DFT results

Crystal & Space group & Case & Functional & Surface energy γ [J m-2] \\
\hline
chalcopyrite CuInTe$_{2}$ & - & (102) surface plane & r2SCAN+rVV10 & 0.51 \\
ThPt12 & I4/mmm & (321) surface & PBEsol & 1.71 \\
ZnAl$_{6}$SiP$_{8}$ & P3m1 & (0001) surface plane & r2SCAN & 1.05 \\
PdHfTi$_{2}$S$_{6}$ & Cm & (100) surface plane & r2SCAN & 0.45 \\